- O3 adsorbed on Ru(10-15) precovered with 1.2 dmpd per nm², 1.69 nm² cell, dmpd: 2,4-dimethylpentadienyl: rev-vdW-DF2 (remark: this method missed its lab check on clean surfaces; an adsorbed state may be short-lived; it may split as it lands) chemisorption or physisorption energy (negative if bound) -4.08 eV
- CH3 on I-precovered Mo(110) (6.2 I/nm²), 1.12 nm² surface supercell: RPBE//rev-vdW-DF2 (remark: the same calculation in rev-vdW-DF2 missed its lab check on clean surfaces) chemisorption or physisorption energy (negative if bound) -1.17 eV, change in E_ads with respect to the pristine surface (positive = less strongly bound) 0.87 eV